DFT (PBEsol) run on Al (aluminium) (Fm-3m), N adatom on the (111) surface, unreconstructed, with the B step (close-packed, with a triangular microfacet), on the vicinal (332) surface with terraces 13.1 Å wide, one N per 8.5 Å of step (remark: the same calculation in r2SCAN+rVV10 missed its lab check) finished: binding energy to the step (from its best terrace site to its best step site, positive if it gathers at steps) = 0.15 eV, change in the step energy per length (on moving the N from the terrace to the step) = -18 meV/Å, log10 of the ratio of its best step site's occupancy to its best terrace site's (dilute Boltzmann estimate at 25 °C) = 2.5, log10 of the ratio of its best step site's occupancy to its best terrace site's (dilute Boltzmann estimate at 200 °C) = 1.6, log10 of the ratio of its best step site's occupancy to its best terrace site's (dilute Boltzmann estimate at 400 °C) = 1.1
DFT (PBEsol) run on TiN (Fm-3m), adsorbed atomic N on the (100) surface, unreconstructed, with the step along [010], on the vicinal (501) surface with terraces 10.5 Å wide, one N per 8.4 Å of step (remark: the same calculation in r2SCAN+rVV10 missed its lab check) finished: binding energy to the step (from its best terrace site to its best step site, positive if it gathers at steps) = 1.57 eV, change in the step energy per length (on moving the N from the terrace to the step) = -187 meV/Å, log10 of the ratio of its best step site's occupancy to its best terrace site's (dilute Boltzmann estimate at 25 °C) = 26.6, log10 of the ratio of its best step site's occupancy to its best terrace site's (dilute Boltzmann estimate at 200 °C) = 16.7, log10 of the ratio of its best step site's occupancy to its best terrace site's (dilute Boltzmann estimate at 400 °C) = 11.8
RPBE on rescaled PBEsol geometries run on Ir (iridium) (Fm-3m), Mn impurity on the (111) surface, unreconstructed, with the B step (close-packed, with a triangular microfacet), on the vicinal (332) surface with terraces 12.5 Å wide, one Mn per 8.1 Å of step (remark: the same calculation in r2SCAN+rVV10 missed its lab check; a single point with large forces left, so relaxing it would change the energy) finished: binding energy to the step (from its best terrace site to its best step site, positive if it gathers at steps) = 0.33 eV, change in the step energy per length (on moving the Mn from the terrace to the step) = -40 meV/Å, log10 of the ratio of its best step site's occupancy to its best terrace site's (dilute Boltzmann estimate at 25 °C) = 5.6, log10 of the ratio of its best step site's occupancy to its best terrace site's (dilute Boltzmann estimate at 200 °C) = 3.5, log10 of the ratio of its best step site's occupancy to its best terrace site's (dilute Boltzmann estimate at 400 °C) = 2.5
RPBE on rescaled PBEsol geometries run on Cu (copper) (Fm-3m), Ga impurity on the (111) surface, unreconstructed, with the B step (close-packed, with a triangular microfacet), on the vicinal (332) surface with terraces 11.7 Å wide, one Ga per 7.6 Å of step (remark: the same calculation in r2SCAN+rVV10 missed its lab check; sensitive to the k-mesh; the binding is too near zero to tell its sign) finished: binding energy to the step (from its best terrace site to its best step site, positive if it gathers at steps) = 0.04 eV, change in the step energy per length (on moving the Ga from the terrace to the step) = -5 meV/Å, log10 of the ratio of its best step site's occupancy to its best terrace site's (dilute Boltzmann estimate at 25 °C) = 0.6, log10 of the ratio of its best step site's occupancy to its best terrace site's (dilute Boltzmann estimate at 200 °C) = 0.4, log10 of the ratio of its best step site's occupancy to its best terrace site's (dilute Boltzmann estimate at 400 °C) = 0.3